crystal & functional & remark & standard deviation over sites beside voids of the effective correlation energy U [eV] \\
\hline
interstitial O2 molecule in a-InGaZnO of composition In:Ga:Zn = 3:2:1 & HSE06 & a learned potential made the glass; not checked against measurements, and a related check on crystals missed & 0.44 \\
interstitially incorporated O2 molecule in underdense amorphous InGaZnO4 (density 5.53 g cm⁻³) & HISS & a learned potential made the glass; not checked against measurements, and a related check on crystals missed & 0.53 \\
O2 interstitial in amorphous In2O3 & HSE06 & a learned potential made the glass; not checked against measurements, and a related check on crystals missed & 0.59 \\
an interstitial O2 molecule in amorphous In-Ga oxide (In:Ga = 1:1) & HISS & a learned potential made the glass; not checked against measurements, and a related check on crystals missed & 0.58 \\
molecular O2 at an interstitial site in a-In-Zn-O (In:Zn atomic ratio 2:1) & HSE06 (relaxed in HSE06) & a learned potential made the glass; not checked against measurements, and a related check on crystals missed & 0.47 \\
molecular O2 at an interstitial site in a-In-Zn-O (In:Zn atomic ratio 1:5) & HISS & a learned potential made the glass; not checked against measurements, and a related check on crystals missed; the sites that gave a value needn't be typical & 0.95 \\
an interstitial O2 molecule in amorphous In-Ga-Zn oxide (In:Ga:Zn = 2:3:1) & HSE06 & a learned potential made the glass; not checked against measurements, and a related check on crystals missed & 0.38 \\
an interstitial O2 molecule in amorphous In-Ga-Zn oxide (In:Ga:Zn = 3:1:1) & HSE06 (relaxed in HSE06) & a learned potential made the glass; not checked against measurements, and a related check on crystals missed & 0.33 \\
interstitial O2 molecule in a-InGaZnO of composition In:Ga:Zn = 1:2:1 & DD-PBE0 & a learned potential made the glass; not checked against measurements, and a related check on crystals missed & 0.36 \\
an interstitial O2 molecule in amorphous In-Ga-Zn oxide (In:Ga:Zn = 1:1:4) & r2SCAN & a learned potential made the glass; not checked against measurements, and a related check on crystals missed & 0.22 \\
molecular O2 at an interstitial site in a-In-Ga-O (In:Ga atomic ratio 2:1) & HISS & a learned potential made the glass; not checked against measurements, and a related check on crystals missed & 0.61 \\